First-principles data

Task: estimate the EAM (force field) result for Ni$_5$Pt$_6$Mo (#71) (remark: without LO-TO splitting).
Answer: top optical phonon 236 cm-1

Q: What does rVV10 give for SnHfS$_4$ (#26) (remark: without LO-TO splitting)?
A: The top optical phonon is 318 cm-1.